β-Si3N4, defect pair of a N-site vacancy and O substituting for N, Q = 0 e, one N site with CN = 3, d(N–Si) = 1.73 Å, the other with CN = 3, d(N–Si) = 1.73–1.74 Å
functional: r2SCAN meta-GGA
remark: such values missed their lab check
initial-state N 1s core-level shift (CLS, binding-energy scale) from pristine bulk for one atom in the shell 4.2 Å from the defect center, higher in value of the shell's 2 site classes: -0.05 eV

Si2N2O (space group Cmc21), O on N's site next to a vacancy of Si, charge -1
functional: r2SCAN meta-GGA
remark: such values missed their lab check
initial-state N 1s BE shift vs. pristine bulk (one atom, 3.3 Å from defect center): 0.52 eV
initial-state N 1s BE shift vs. pristine bulk (one atom, 3.9 Å from defect center): -0.88 eV
initial-state N 1s BE shift vs. pristine bulk (one atom, 4.0 Å from defect center): -0.89 eV
ΔEB(O 1s) relative to the perfect crystal (initial state, mean of 2 atoms 4.5 Å from the defect centre): -0.38 eV
initial-state N 1s BE shift vs. pristine bulk (one atom, 4.6 Å from defect center): -0.30 eV
initial-state N 1s BE shift vs. pristine bulk (one atom, 5.0 Å from defect center): -0.39 eV

cubic BN (space group F-43m, no. 216), defect pair of a B-site vacancy and C substituting for N, defect charge of -2
functional: r2SCAN meta-GGA
remark: such values missed their lab check
ΔEB(N 1s) relative to the perfect crystal (initial state, mean of 3 atoms 2.1 Å from the defect centre): -3.34 eV
ΔEB(N 1s) relative to the perfect crystal (initial state, mean of 3 atoms 3.2 Å from the defect centre): -0.78 eV

wurtzite GaN (space group P63mc, no. 186), defect pair of O substituting for N and B substituting for Ga, defect charge of +1
functional: r2SCAN meta-GGA
remark: such values missed their lab check
ΔEB(N 1s) relative to the perfect crystal (initial state, mean of 3 atoms 2.1 Å from the defect centre): 0.83 eV
ΔEB(N 1s) relative to the perfect crystal (initial state, mean of 2 atoms 3.9 Å from the defect centre): 0.31 eV
ΔEB(N 1s) relative to the perfect crystal (initial state, mean of 2 atoms 4.2 Å from the defect centre): 0.28 eV

wurtzite AlN (space group P63mc), Ge on Al's site next to a vacancy of N, charge 0
functional: r2SCAN meta-GGA
remark: such values missed their lab check
ΔEB(N 1s) relative to the perfect crystal (initial state, mean of 3 atoms 2.5 Å from the defect centre): 0.27 eV
ΔEB(N 1s) relative to the perfect crystal (initial state, mean of 6 atoms 3.2 Å from the defect centre): 0.21 eV